Computed values

We ran r2SCAN ΔSCF on r2SCAN+rVV10 geometries on a surface O atom (bonded to 3 La, and to Si of the adsorbate; 0.6 Å above the adsorbate-free surface's top heavy atom) beside reacted SiCl4 (split into Cl3Si (on La and O) and Cl (on La)) on bare hexagonal La2O3(0001) (coverage 0.83 per nm²) (remark: its lab check passed, but had no case like this; other products may be lower; a little less sure, as it converged slowly) and found that its core-level O 1s binding energy (from the vacuum level of the adsorbate-free surface, calibrated to one measured line) is 536.03 eV. When a surface O atom (bonded to H and Ga; accepting an H bond from O, donating an H bond to Cl; 0.1 Å below the adsorbate-free surface's top heavy atom) beside the adsorbed product of the step O-H* + Si2Cl6 → O-Si(SiCl3)Cl2* + HCl (SiCl3 = trichlorosilyl) on GaN(0001), with OH on three in four of the top Ga atoms and H2O on the rest (coverage 0.95 per nm²) is calculated with PBEsol ΔSCF on r2SCAN+rVV10 geometries (remark: its lab check passed, but had no case like this; the slab has an unscreened polarization field; the surface is metastable, as it has a lower form; the slab's own field lowers the top's lines by roughly 0.2 eV against the substrate's; the product may have lower forms), the core-level O 1s binding energy (from the vacuum level of the adsorbate-free surface, calibrated to one measured line) is 536.21 eV.